* C4H6N2S3 (#14): PBEsol+D3(BJ) (remark: doubtful: it includes the strain energy of another functional's geometry) formation energy -0.04 eV per atom
* Hf3NbSe7Te (P3m1): rev-vdW-DF2 density 7.351 g/cm³, mean distance to the nearest neighbour 2.674 Å, lattice constant a 3.694 Å, lattice constant c 25.02 Å, mean distance from the Nb site to its 6 nearest neighbours 2.731 Å
* HfZrSi2C4 (P3m1), +3% biaxial strain in the (0001) plane: PET-OMAD-S (machine-learned potential) volume 13.6 Å³ per atom
* HfCr4Al3 (#123): HSE06 hybrid DFT (remark: doubtful: it relaxed to a cell whose proportions differ from the given one's by over 8%) formation energy -0.04 eV per atom
* NbCuAl (#74): HSE06 hybrid DFT density of states within about 0.2 eV of the Fermi level 0.394 states/eV per atom
* Ga2Mg5Bi (#139), +0.8% (001) biaxial strain: DFT (PBEsol) volume 21.6 Å³ per atom
* Co2Al3Ni3 (#6), same cell size and shape as Co2Pd3Ni3: r2SCAN+rVV10 net magnetic moment 0.46 μB per atom
* InAg2Sb (#123): rMGGAC density of states within about 0.2 eV of the Fermi level 0.435 states/eV per atom, mean Fermi velocity 8.852 10⁵ m/s
* YScTl2S4 (#10): LDA (VWN) hole mass (harmonic mean over directions) 0.325 m_e
* ordered Zr0.75Ti0.25Se2 (#65): r2SCAN+rVV10 (remark: doubtful: it includes the strain energy of another functional's geometry) formation energy -1.35 eV per atom
* BaCo3Cu2 (#191): DFT-LDA formation energy 0.29 eV per atom
* RbTl3I4 (#65): HSE06 hybrid DFT computed smallest direct gap 3.148 eV, shear modulus (Hill average) 5.67 GPa, Young's modulus (Hill average) 14.83 GPa, Poisson's ratio (Hill average) 0.307, longitudinal speed of sound in a polycrystal 1.946 km/s, transverse speed of sound in a polycrystal 1.027 km/s